Calculated properties

According to RPBE, Nb$_{Ta}$ in TaWSe$_4$ (P-6m2) (1/4 substitution) has a density of states within about 0.4 eV of the Fermi energy of 0.365 states/eV per atom.

At the r2SCAN level, MnFe$_2$Co$_2$Ni$_7$ (Pmmm) shows a density of states within about 0.4 eV of the Fermi energy of 0.573 states/eV per atom, a spin polarization around the Fermi energy of -47.53 % and a max. atomic spin moment m$_s$ of 3.547 μB.

According to SCAN, BaSrRu$_2$O$_6$ (Imm2) has a density of states within about 0.4 eV of the Fermi energy of 0.862 states/eV per atom and a max. atomic spin moment m$_s$ of 0.001 μB.

According to SCAN, Hf$_4$AlN$_3$ (P6$_3$/mmc) has a density of states within about 0.4 eV of the Fermi energy of 0.209 states/eV per atom.

According to PBE, neutral Vac$_{C}$ (next to 3 Nb and 3 Ta) in Ta$_2$NbC$_3$ (P-3m1) (24-site supercell) has a density of states within about 0.4 eV of the Fermi energy of 0.355 states/eV per atom.

According to PW91, Mo3NiB3 (Cmcm) has a density of states within about 0.4 eV of the Fermi energy of 0.389 states/eV per atom.

At the PBE+D3(BJ) level, neutral As$_{N}$ in Al$_3$N$_2$As (Imm2) (30-site supercell) shows a density of states within about 0.4 eV of the Fermi energy of 0.131 states/eV per atom.

According to LDA, In substituting for Mo in TaMoS2Se2 (P-6m2) (1 in 4) has a density of states within about 0.4 eV of the Fermi energy of 0.614 states/eV per atom.

According to PBEsol, IrPt$_3$ (Pm-3m) has a density of states within about 0.4 eV of the Fermi energy of 1.488 states/eV per atom.

At the rev-vdW-DF2 level, In$_{Al}$ in CuAlSe$_2$ (Amm2) (1/9 substitution) shows a density of states within about 0.4 eV of the Fermi energy of 0.206 states/eV per atom.

According to PBEsol, GaAl$_2$As$_3$ (Immm) has a density of states within about 0.4 eV of the Fermi energy of 0.429 states/eV per atom, a Hill shear modulus of 27.28 GPa, a Hill-averaged Young's modulus of 74.11 GPa and a Hill-averaged Poisson ratio of 0.358.

According to PBEsol, Sc$_{Ti}$ in B1 TiC (1/16 substitution) has a density of states within about 0.4 eV of the Fermi energy of 0.164 states/eV per atom.

At the PBE level, P$_{C}$ (next to 3 Nb and 3 Ta) in TaNbC$_2$ (P-6m2) (+1.5% equibiaxial strain parallel to (0001), P doping level 6.25%) shows a density of states within about 0.4 eV of the Fermi energy of 0.713 states/eV per atom.

At the PBEsol level, neutral Vac$_{Zr}$ in Zr$_2$Ti$_3$N$_5$ (R-3m) (40-site supercell) shows a density of states within about 0.4 eV of the Fermi energy of 0.349 states/eV per atom.

At the AM05 level, Co$_3$Pt$_2$Ni$_3$ (P4mm) shows a density of states within about 0.4 eV of the Fermi energy of 1.272 states/eV per atom, a spin polarization around the Fermi energy of -52.93 % and a max. atomic spin moment m$_s$ of 1.785 μB.

At the r2SCAN level, Pt$_{Cu}$ in Co$_2$NiCu (Pmm2) (x_Pt = 25%) shows a density of states within about 0.4 eV of the Fermi energy of 0.877 states/eV per atom, a spin polarization around the Fermi energy of -68.59 %, a total magnetic moment per cell of 17.63 μB and a max. atomic spin moment m$_s$ of 1.948 μB.

According to LDA, a neutral La vacancy in LaCu2Ge2 (I4/mmm) (25-atom cell) has a density of states within about 0.4 eV of the Fermi energy of 0.348 states/eV per atom.

According to PBEsol, neutral Vac$_{Ta}$ in TaW$_2$N$_3$ (R32) (24-site supercell) has a density of states within about 0.4 eV of the Fermi energy of 0.311 states/eV per atom.

At the r2SCAN+D3(BJ) level, P substituting for S (next to 3 Mo) in TiMoS4 (P-6m2) (1 in 16) shows a density of states within about 0.4 eV of the Fermi energy of 0.324 states/eV per atom.

At the PBEsol level, Ti$_8$C$_5$ (R-3m) shows a density of states within about 0.4 eV of the Fermi energy of 0.501 states/eV per atom.

At the PBE level, delta′-NbN (P6$_3$/mmc) shows a density of states within about 0.4 eV of the Fermi energy of 0.203 states/eV per atom.

At the PBE level, RuCo2Ni2 (R-3m) (remark: doubtful) shows a density of states within about 0.4 eV of the Fermi energy of 1.329 states/eV per atom and a max. atomic spin moment m$_s$ of 1.768 μB.

At the PBE level, SnSiGe2 (R3m) (under +3% of biaxial strain in the (0001) plane ({111} on the underlying cubic axes)) shows a density of states within about 0.4 eV of the Fermi energy of 0.096 states/eV per atom.

At the SCAN level, As substituting for Si (site 2 of 2) in TaTi3Si4 (Pmmm) (25% As) shows a density of states within about 0.4 eV of the Fermi energy of 0.498 states/eV per atom.

According to r2SCAN, shandite Ni$_3$Sn$_2$S$_2$ (remark: doubtful) has a density of states within about 0.4 eV of the Fermi energy of 0.446 states/eV per atom.

According to LDA, In$_2$PSb (R3m) has a density of states within about 0.4 eV of the Fermi energy of 0.073 states/eV per atom.

According to r2SCAN, a neutral Mg interstitial in hcp Mg (P63/mmc) (36-atom cell) has a density of states within about 0.4 eV of the Fermi energy of 0.349 states/eV per atom.

According to r2SCAN, Si$_{C}$ (site 2 of 2) in ζ-Nb$_4$C$_3$ (1/12 substitution) has a density of states within about 0.4 eV of the Fermi energy of 0.357 states/eV per atom.

According to LDA, P$_{As}$ (4-fold site) in YCuAs$_2$ (P4/nmm) (1/16 substitution) has a density of states within about 0.4 eV of the Fermi energy of 0.244 states/eV per atom.

At the r2SCAN level, In$_2$GaAs$_2$Sb (P3m1) shows a density of states within about 0.4 eV of the Fermi energy of 0.059 states/eV per atom.

According to PBEsol, P$_{N}$ (next to 1 Ti and 5 Zr) in Zr$_3$TiN$_4$ (P4/mmm) (1/16 substitution) has a density of states within about 0.4 eV of the Fermi energy of 0.386 states/eV per atom.

At the PBE level, Ti$_{Na}$ in NaCuAs (P6$_3$/mmc) (1/8 substitution) (remark: doubtful) shows a density of states within about 0.4 eV of the Fermi energy of 0.467 states/eV per atom.